* Ag5Se [P-62m], P substituting for Se, 1 in 6: GGA-PBEsol DOS near EF (about ±0.4 eV) 0.187 states/eV per atom
* Zr₄AuSnC₂ [P-6m2, no. 187]: r²SCAN+SOC DOS near EF (about ±0.4 eV) 0.490 states/eV per atom
* ScRu₄Sn₆ [I-42m, no. 121]: optB86b-vdW DOS near EF (about ±0.4 eV) 0.598 states/eV per atom
* HfZr₄Se₇Te₃ [P3m1, no. 156], substitutional chlorine on the selenium site (site 7 of 7), 1-in-21 replacement: r²SCAN+D3(BJ) DOS near EF (about ±0.4 eV) 0.272 states/eV per atom